Computed values

| Formula | Space group | System | experiment | Method | Remark | Result |
|---|---|---|---|---|---|---|
| TaMoN | P4/nmm | Zr substituting for Mo, 1 in 8 | - | GAM | - | electronic density of states near the Fermi level (within about 0.4 eV) 0.331 states/eV per atom |
| Ag4Hg2Sn2SeS7 | P1 | - | - | PBEsol | - | volume per atom 24.3 Å³ per atom |
| Ca2In4O7N | P1 | middle pair | - | PBEsol | - | net spin magnetic moment per cell 2 μB; largest local magnetic moment (spin contribution) 0.653 μB; pair interaction energy E$_{int}$ (negative values indicate attraction) -0.032 eV |
| MoOCl$_4$ | I4 | - | - | HSE06+D3(BJ) | - | theoretical largest E$_g$ near the Fermi energy 2.305 eV; theoretical HOMO-LUMO energy gap ΔE$_{HL}$ 2.305 eV |
| SrMg$_6$Au$_4$ | P$\bar{6}$m2 | neutral vacant magnesium site (11-fold site), 33-atom cell, from the pure elements | - | r2SCAN+D3(BJ) | - | formation enthalpy 1.65 eV |
| Janus SnSSe | P3m1 | sheet, 3 layers | - | rev-vdW-DF2 | - | theoretical minimum direct energy gap 0.935 eV |
| In$_2$Sn | C2/m | (0 0 1) surface plane, 13.0 Å film | - | MS-B86bl | - | theoretical band gap 0.00 eV |
| Zr3PtNi2Zn3 | P31m | - | - | SOGGA | - | electronic density of states near the Fermi level (within about 0.4 eV) 0.732 states/eV per atom |
| Mg$_2$SiO$_4$ | Cmc2$_1$ | - | Mg2SiO4 (forsterite, Pnma): band gap 8.8 eV (298 K, approximate value) | HISS | - | theoretical largest E$_g$ near the Fermi energy 8.101 eV; theoretical HOMO-LUMO energy gap ΔE$_{HL}$ 8.101 eV |
| Hf$_6$GaBi$_2$ | P$\bar{6}$2m | (10$\bar{1}$0) surface plane, 6.6 Å film | - | r2SCAN+SOC | doubtful: it includes the strain energy of another functional's geometry | surface energy γ 1.39 J m-2 |
| Ta$_2$NbNi$_3$Al$_6$ | Cm | - | - | LDA | - | electronic density of states near the Fermi level (within about 0.4 eV) 0.646 states/eV per atom |
| ZrBrCl | - | neutral Zr vacancy in a sheet, 36-atom cell | - | r2SCAN | - | theoretical largest E$_g$ near the Fermi energy 0.636 eV; theoretical HOMO-LUMO energy gap ΔE$_{HL}$ 0.636 eV |
| Hf$_5$NbB$_4$ | P4/m | - | - | PBEsol | - | electronic density of states near the Fermi level (within about 0.4 eV) 0.741 states/eV per atom; energy of mixing ΔE$_{mix}$ (reference states: Nb$_3$B$_2$ and Hf$_3$B$_2$, both in space group P4/mbm) -7.600 meV per atom |
| La$_4$Co$_2$Zn$_3$ | P2/m | - | - | PBEsol+DMFT | - | maximum dynamically screened moment of a d shell in the paramagnetic state 0.271 μB; largest equal-time local magnetic moment of any d shell 1.450 μB; ratio of the quasiparticle effective mass to the band mass 1.238 |
| ordered VZn$_{0.5}$Hg$_{1.5}$Ga | Fmmm | - | - | LDA | - | electronic density of states near the Fermi level (within about 0.4 eV) 0.695 states/eV per atom; energy of mixing ΔE$_{mix}$ (reference states: VZn$_2$Ga and VHg$_2$Ga, both in space group P4/mmm) 29.33 meV per atom |
| PdGeSe$_4$ | P2/m | - | - | vdW-DF-cx | - | theoretical band gap 0.00 eV |
| MgTi2Pt2 | P4/mbm | (101) surface, 9.6 Å film | - | HSE12s | doubtful: the cells may differ in a second way, such as a distortion that only some of them made, so their differences needn't come from the stated change | electronic density of states near the Fermi level (within about 0.2 eV) 0.663 states/eV per atom |
| InGa$_5$BAs$_7$ | R3m | - | - | N12 | - | theoretical HOMO-LUMO energy gap ΔE$_{HL}$ 0.000 eV |
| CaCo$_2$SiP | I4mm | iron substituting for cobalt, 1 in 10 | - | HSE06 | - | electronic density of states near the Fermi level (within about 0.4 eV) 0.236 states/eV per atom |
| MgScNi | - | (001) film, about 8 Å thick (on the ordered crystal's own axes), with Cd for the outermost Mg | - | LDA | - | workfunction 3.93 eV |
| ordered Mg$_{0.75}$Zn$_{0.25}$LaSn | C2/m | - | - | r2SCAN | - | compression modulus 54 GPa |
| Fe$_2$CoAl | F$\bar{4}$3m | (1 1 0) surface plane, 8.0 Å film | - | r2SCAN | - | electronic density of states near the Fermi level (within about 0.2 eV) 0.655 states/eV per atom; spin polarization near the Fermi level -43.33 %; largest local magnetic moment (spin contribution) 2.925 μB |
| LiTl2TiCl6 | P-3m1 | (10-10) surface, 17.8 Å film | - | r2SCAN | - | magnetic moment 0.10 μB per atom |
| Sc$_6$ZnSe$_5$ | C2/m | - | - | PBEsol | - | lowest Γ-point phonon frequency excluding acoustic modes (imaginary reported as negative) 90.93 cm-1 |
| CuSnBiTe$_3$ | P2$_1$/m | (1 1 0) surface plane, 7.7 Å film | - | PBEsol | - | valence band maximum below the vacuum level 4.65 eV |
| Mo$_{10}$Si$_5$P | C2 | neutral vacant silicon site (next to 8 Mo and 2 P), 32-atom cell | - | WC | - | electronic density of states near the Fermi level (within about 0.4 eV) 0.692 states/eV per atom |
| Pu2C3-type Gd$_2$C$_3$ | - | barium substituting for gadolinium, 12.5% Ba | - | PBEsol | - | electronic density of states near the Fermi level (within about 0.4 eV) 0.554 states/eV per atom; spin polarization near the Fermi level -34.47 %; net spin magnetic moment per cell 49.38 μB; largest local magnetic moment (spin contribution) 6.915 μB |
| NbW2 | P-3m1 | (10-10) surface, 15.6 Å film | - | r2SCAN | - | workfunction 4.19 eV |
| U$_2$BiN$_2$ | I4/mmm | (1 0 1) surface plane, 7.4 Å film | - | PBEsol | - | electronic density of states near the Fermi level (within about 0.2 eV) 1.775 states/eV per atom; spin polarization near the Fermi level 92.81 %; largest local magnetic moment (spin contribution) 1.300 μB |
| ZrNi$_2$Cu | I4/mmm | (1 0 0) surface plane, 7.6 Å film | - | HSE06 | - | electronic density of states near the Fermi level (within about 0.2 eV) 0.660 states/eV per atom |
| Ti$_3$ZnAl$_2$ | P4/mmm | - | - | HSE06 | - | electronic density of states near the Fermi level (within about 0.4 eV) 0.637 states/eV per atom |
| ordered Zr$_{0.625}$Ti$_{0.375}$N | P2/m | neutral vacant titanium site (site 1 of 3), 32-atom cell, from the pure elements | - | PBEsol | - | formation enthalpy 3.44 eV |